(tert-butylimido)tris(dimethylamido)tantalum adsorbed on a full inhibitor layer of butanethiol (bound by BuSH → C4H9S* + ½ H2; 6.1 per nm²) on pristine W(110) (1.48 nm² cell) was studied in r²SCAN+rVV10, where its nearest-neighbour distance from the molecule's Ta to inhibitor H equals 3.37 Å, its precursor Ta height above the top non-hydrogen atom of the undisturbed layer equals 4.3 Å and its Q$_{Bader}$(adsorbate) equals 0.01 e.